Calculated properties

* MnSc2Si2Ti in P-4m2, #115: MS0 (remark: doubtful) density of states N(E) averaged over approximately EF ± 0.2 eV 0.653 states/eV per atom, spin polarisation near the Fermi level -22.63 %, max. atomic spin moment ms 2.435 μB
* melilite-type strontium magnesium disilicate, substitutional gold on the magnesium site, 1 in 4: evGW@r²SCAN calculated energy gap between occupied and unoccupied states 3.697 eV
* CaWO4 in C2/c, Zn substituting for W, 1 in 4: DFT-HSE06 substitutional energy 11.2 eV
* chalcopyrite AgGaS2 in I-42d: CAM-B3LYP calculated largest energy gap near the Fermi level 4.907 eV, calculated energy gap between occupied and unoccupied states 4.907 eV; vs measured: band gap = 2.7 eV
* Ba2CoGa4Ni in P-1, #2: r²SCAN+rVV10 density of states N(E) averaged over approximately EF ± 0.4 eV 0.649 states/eV per atom
* ordered GeSb2S0.5Te3.5 in Cm, #8: DFT-HSE06 calculated energy gap between occupied and unoccupied states 0.145 eV
* AsGeSc4Te2 in P2/m, #10, substitutional tin on the arsenic site, 1 in 4: DFT-r2SCAN density of states N(E) averaged over approximately EF ± 0.4 eV 0.304 states/eV per atom
* ordered TiTa0.5Nb1.5(001) in P-1, #2, 13.8 Å film: DFT-PBEsol E_surf 2.3 J/m2
* CuTe2Y in P2/m, #10, substitutional antimony on the tellurium site (next to 2 Cu), 1 in 16: SOGGA substitutional energy 1.1 eV
* ordered Cd0.4Zn0.6S0.2Se0.8 in C2, #5: DFT-r2SCAN calculated bandgap 1.6 eV
* Mg15Si in P-6m2, #187, neutral native silicon interstitial, 48-atom cell: DFT-r2SCAN largest displacement of a host atom 1.136 Å
* Mg2Pb3S5 in C2/m, #12: PBEsol+D3(BJ) calculated largest energy gap near the Fermi level 0.294 eV, calculated energy gap between occupied and unoccupied states 0.294 eV
* AsBaBiCu in P4/nmm, #129, neutral vacancy on the barium sublattice, 32-atom cell, from the pure elements: DFT-r2SCAN E_f 4.0 eV
* Fe2Ga3Mn in Cmmm, #65, substitutional ruthenium on the iron site, 1 in 12: DFT-HSE06 density of states N(E) averaged over approximately EF ± 0.4 eV 0.250 states/eV per atom, spin polarisation near the Fermi level -3.09 %, total magnetic moment per cell 1.309 μB, max. atomic spin moment ms 3.906 μB
* Mo2Nb3W in Cm, #8: DFT-PBEsol (remark: without LO-TO splitting) highest Γ-point phonon frequency 258 cm-1
* ordered PbSnSe0.5TeS0.5 in Pm, #6: DFT-PBEsol density 7.201 g/cm³, average nearest-neighbour interatomic distance 2.959 Å, length of lattice vector a 7.537 Å, unit-cell parameter b 4.346 Å, lattice constant c 14.55 Å, lattice angle β of the conventional cell 99.92 degrees
* BiS2Sc in C2/c, #15: DFT-r2SCAN length of lattice vector a 16.94 Å, unit-cell parameter b 3.684 Å, lattice constant c 6.394 Å, density 5.335 g/cm³, average nearest-neighbour interatomic distance 2.611 Å, lattice angle β of the conventional cell 97.19 degrees
* Sn4BiTe5 in I4/m, (110) surface, 7.0 Å film: DFT (LDA) density of states N(E) averaged over approximately EF ± 0.2 eV 0.402 states/eV per atom
* Cu5Ni(10-10) in P-3m1, #164, 6.5 Å film: DFT-PBEsol net magnetization 0.0 μB per atom
* Ga2InRhSc4(11-20) in R-3m, #166, 9.5 Å film: optPBE-vdW (remark: doubtful: it includes the strain energy of another functional's geometry) E_surf 1.1 J/m2
* YRh2NiB in P2/m, Cu substituting for Ni, 1 in 6: DFT-PBEsol length of lattice vector a 3.974 Å, unit-cell parameter b 4.155 Å, lattice constant c 4.155 Å, average distance from the dopant site to its 2 nearest neighbors 2.040 Å, ΔV_atom/V_atom 0.570 %
* TiAl3-type Pd3In in I4/mmm, Re substituting for Pd (site 2 of 2), 1 in 24: r²SCAN+SOC density of states N(E) averaged over approximately EF ± 0.4 eV 0.538 states/eV per atom
* Mo2VSnS8 in P3m1: SOGGA density of states N(E) averaged over approximately EF ± 0.4 eV 0.209 states/eV per atom, spin polarisation near the Fermi level -18.74 %, max. atomic spin moment ms 0.693 μB
* L10 CoNi(110), 8.6 Å film: DFT (LDA) net magnetization 1.2 μB per atom